[r²SCAN+rVV10 with HSE06 band edges] tetragonal BaSrTi₂O₆(110) [perovskite (100)]/tetragonal Cu₂ZnGeSe₄(001) junction: valence band lineup (BaSrTi₂O₆ measured from Cu₂ZnGeSe₄) = -1.96 eV, conduction band lineup (BaSrTi₂O₆ measured from Cu₂ZnGeSe₄) = 0.545 eV
[r²SCAN+rVV10 with HSE06 band edges] P63mc GaN(10-10) on I41/amd YVO4(110): valence band lineup (GaN measured from YVO₄) = 1.42 eV, conduction band lineup (GaN measured from YVO₄) = 0.161 eV
[r²SCAN+rVV10 with HSE06 band edges] trigonal CaZn₂As₂(0001)/tetragonal Ca₂ZnN₂(001) junction, coincidence cell 2: valence band lineup (CaZn₂As₂ measured from Ca₂ZnN₂) = 0.895 eV, conduction band lineup (CaZn₂As₂ measured from Ca₂ZnN₂) = 0.510 eV
[r²SCAN+rVV10 with HSE06 band edges] trigonal HfSe₂(0001)/monoclinic LaNbO₄(110) junction: valence band lineup (HfSe₂ measured from LaNbO₄) = 0.233 eV, conduction band lineup (HfSe₂ measured from LaNbO₄) = -4.03 eV